Q: What does HSE give for the (100) surface of SrMoNiP2 (I-4m2) (3.9 Å film)?
A: The net magnetization is 0.40 μB per atom.

Task: estimate the optB88-vdW result for As substituting for Cd in Cu2CdSnTe4 (I-42m) (1 in 4).
Answer: computed electronic gap between occupied and empty levels 0.000 eV

Q: What does SCAN+rVV10 give for Mg at the Pt position (Mg_Pt) (site 3 of 3) in PtS (platinum sulfide) (P42/m) (1/16 substitution) (remark: doubtful: it includes the strain energy of another functional's geometry)?
A: The energy of substitution is -1.72 eV.

Q: What does BEEF-vdW give for Ti2Ir2SiGe (Pmn21)?
A: The DOS within ~0.4 eV of EF is 0.678 states/eV per atom.

Q: What does HSE06+D3 give for Hf4ZrTiS2Se10 (P1)?
A: The mean interatomic distance between zirconium and its 6 nearest neighbouring atoms is 2.673 Å.

Q: What does r²SCAN give for a (100)-oriented surface of intermetallic SrLa7 (Immm) (film 9.2 angstroms in thickness)?
A: The avg. NN distance rNN is 3.573 Å, the slab thickness between the outermost nuclei is 8.292 Å and the minimum distance between any two atoms is 3.411 Å.

Task: estimate the GGA-PBEsol result for a (100)-oriented surface of AgZn2GaS4 (silver zinc gallium sulfide) (I-42m) (film 11.0 angstroms in thickness).
Answer: electron affinity χ 4.73 eV

Task: estimate the HSE result for a neutral Nb-on-Ta antisite (Nb_Ta) (site 2 of 2) in V2NbTa2C5 (vanadium niobium tantalum carbide) (R3m) (40-atom host supercell).
Answer: DOS within ~0.4 eV of EF 0.346 states/eV per atom

Task: estimate the GGA-PBEsol result for Se at the P position (Se_P) (7-fold site) in Sc2Ru12P7 (scandium ruthenium phosphide) (P-6) (1/14 substitution).
Answer: energy of substitution 1.76 eV

Task: estimate the HSE12s result for S substituting for P in Ti8C3P2N3 (P-3m1) (25% S).
Answer: DOS within ~0.4 eV of EF 0.236 states/eV per atom

Task: estimate the HSE result for KCuSi2 (potassium copper silicide) (P4/mmm).
Answer: computed electronic band gap 0.89 eV

Q: What does GGA-PBEsol give for a neutral Mo-on-Ta antisite in TaW4Mo3 (Pmmm) (32-atom cell)?
A: The DOS within ~0.4 eV of EF is 0.474 states/eV per atom.

Task: estimate the SCAN+rVV10 result for NaLiTi2Ir2Sn2 (P-4m2).
Answer: median optical transition energy 3.254 eV

Q: What does vdW-DF-cx give for a (110)-oriented surface of Hg2CuTi-type Mn2CoGe (film 4.0 angstroms in thickness)?
A: The computed electronic band gap is 0.00 eV.

Task: estimate the HSE result for a slab cut parallel to the (10-11) plane of intermetallic SrZn2 (thickness ≈ 14 Å, Ba substituted for the outermost Sr).
Answer: workfunction 2.20 eV

Q: What does HSE give for a (010)-oriented surface of Sc2CoAs (scandium cobalt arsenide) (Amm2) (film 10.7 angstroms in thickness)?
A: The computed electronic band gap is 0.00 eV.

Q: What does OFR2 give for TiZnIn2 (P4/mmm)?
A: The DOS within ~0.4 eV of EF is 0.388 states/eV per atom.

Task: estimate the rev-vdW-DF2 result for a (10-11)-oriented surface of intermetallic In2Au2Sn (P-3m1) (film 10.1 angstroms in thickness) (remark: doubtful: it includes the strain energy of another functional's geometry).
Answer: γ_surf 0.71 J/m²

Q: What does r²SCAN give for WMoGeSi3 (P4mm)?
A: The unit-cell edge length a is 3.236 Å and the cell length c is 7.915 Å.

Task: estimate the HISS result for a (101)-oriented surface of PdS (palladium sulfide) (P42/mmc) (film 9.1 angstroms in thickness).
Answer: ionization potential 6.49 eV

Q: What does MS-B86bl give for Zn at the Co position (Zn_Co) in Co2AlSi2 (cobalt aluminum silicide) (P-3m1) (1/12 substitution)?
A: The DOS within ~0.4 eV of EF is 0.240 states/eV per atom.

Q: What does HSE give for Ca at the Ba position (Ca_Ba) in BaSr2O3 (barium strontium oxide) (Immm) (20% Ca-doped)?
A: The computed largest spacing between adjacent energy levels near the Fermi level is 4.154 eV and the computed electronic gap between occupied and empty levels is 4.154 eV.

Q: What does SevenNet-0 (machine-learned potential) give for WAg (Cmme) (remark: doubtful: it relaxed to a cell whose proportions differ from the given one's by over 8%)?
A: The ΔEf is 0.36 eV atom⁻¹.

Task: estimate the HSE result for Hf at the Ti position (Hf_Ti) in intermetallic TiMnGa4 (P4/mmm) (1/4 substitution).
Answer: energy of substitution 0.70 eV

Task: estimate the GGA-PBEsol result for the (100) surface of Rh8In (I4/mmm) (8.1 Å film).
Answer: workfunction 4.53 eV

Q: What does GGA-PBEsol give for intermetallic V4WIr5 (P4/mmm)?
A: The V/N is 13.7 A^3/atom.

Q: What does r²SCAN give for the neutral Ar interstitial (Ar_i) in intermetallic CaMgIn (P31m) (27-atom host supercell)?
A: The maximum host-atom displacement Δr_max is 1.165 Å.

Q: What does RS-DDH give for Sb at the Te position (Sb_Te) (6-fold site) in Te4O9 (R-3) (1/8 substitution) (remark: doubtful)?
A: The net magnetic moment of the simulation cell (spin only) is 0.250 μ_B and the max. atomic spin moment ms is 0.018 μ_B.

Q: What does GGA-PBEsol give for a (100)-oriented surface of intermetallic Ca6GaAl (I4/mmm) (film 5.2 angstroms in thickness)?
A: The workfunction is 2.89 eV.

Q: What does MEAM (force field) give for a (11-20)-oriented surface of intermetallic FeCo4Ni3 (R3m) (film 4.9 angstroms in thickness)?
A: The γ_surf is 2.06 J/m².

Task: estimate the HSE result for a neutral Mg self-interstitial (Mg_i) in Ca2MgNi4Sb3 (calcium magnesium nickel antimonide) (P-4m2) (30-atom cell, μi = μi(pure element)) (remark: doubtful: it includes the strain energy of another functional's geometry).
Answer: defect formation energy 1.74 eV

Q: What does DFT-LDA give for N at the O position (N_O) in La4MnOS6 (P63mc) (1/4 substitution) (remark: not the ground state; doubtful: it includes the strain energy of another functional's geometry)?
A: The energy of substitution is 4.54 eV.